Computed values

According to r2SCAN, monoclinic BaGeMg3N4 [Cm] has a largest linear electro-optic coefficient of 4.51 pm/V, a largest product of the cubed refractive index and the Pockels coefficient of 57.4 pm/V and a maximum n³r/ε with ε along the applied field of 3.66 pm/V.

According to r2SCAN, orthorhombic AgAsCaO4 [Cmcm] has an atomic volume of 14 Å3/atom.

At the PBEsol+SOC level, orthorhombic ScTe2 [Immm] shows a ħω_ph at 50% of cumulative ρ(77 K) of 10 meV.

According to r²SCAN+SOC, orthorhombic Se5Zr [Cmcm] (remark: The undoped crystal's own electrons and holes change the coefficient by 10 μV/K or more up to 10¹⁸ per cm³ at 300 K, up to 10¹⁹ at 600 K and up to 10²⁰ at 900 K, and the second set's often at heavier doping and lower temperature too. Those values, of which some even have their sign reversed, hang on the gap, and on giving electrons and holes the same relaxation time. r2SCAN usually makes a gap too narrow. HSE06 gives these bands a gap of 0.19 eV) has a S_undoped(300 K) of -23 uV/K, a S_undoped(600 K) of -30 uV/K and a S_undoped(900 K) of -34 uV/K.